Computed values

According to r2SCAN+rVV10, an O atom (in C3H11AlNO3; bonded to O and Al; accepting an H bond from O) of the adsorbed product of the step O-AlH2(NMe3)* + O3 → O-AlH(NMe3)(OOOH)* (earlier: AlH3(NMe3) binds at O-H and loses H as H2) on (101) surface of α-cristobalite SiO₂ with a single-silanol density of 4.9 nm⁻² (at a coverage of 0.61/nm²) (remark: the product may have lower forms) has an interatomic distance between bonded O atoms of 1.43 angstrom, a d_O-Al of 1.80 angstrom, a H···A distance as acceptor A in O–H···A of 1.72 angstrom and a z − z(top heavy atom of the adsorbate-free surface) of 1.5 angstrom.

According to RPBE at r2SCAN's lattice, a native oxygen interstitial neighboring yttrium on the lanthanum site (Oᵢ–Y_La) in hexagonal lanthanum oxide (space group P3̄m1) (C1-symmetric defect at the 6-fold O site, q = 0) has a d(O–O) at the defect of 1.471 angstrom.